Simulation summary

Calculations on Zr2VSe3S3 (P1, no. 1) with LDA yield a magnetization M of 0.1 μB/atom.
Calculations on Ga3YN4 (I-42m, no. 121) with r²SCAN yield an a of 4.738 Å, a c-axis length of 9.167 Å, a density of 5.716 g/cm3 and an average nearest-neighbor distance of 1.995 Å.
With rMS-RPBEl, we obtain for IrPt2Zn (P4/mmm) a mean atomic volume of 14 A^3/atom.
Calculations on Mo5Nb2Ta (I4/mmm, no. 139) with PET-OMat-S (machine-learned potential) yield a softest optical mode frequency at q = 0 (negative if unstable) of 122.4 cm-1.
Calculations on W5V3 (P4/mmm, no. 123) with GGA-PBEsol yield a ρ(300 K) of 5 μΩ·cm.
With r2SCAN+D3(BJ), we obtain for As3PS6 (P21, no. 4) an enthalpy of formation of -0.2 eV/atom.
Calculations on ordered Zr0.5Ti1.5Ta (P4/mmm, no. 123) with PBEsol+DMFT yield a theoretical band gap of 0.0 eV.
With HSE06, we obtain for CdZn3SSeTe2 (Cm, no. 8) an enthalpy of formation of -0.7 eV/atom.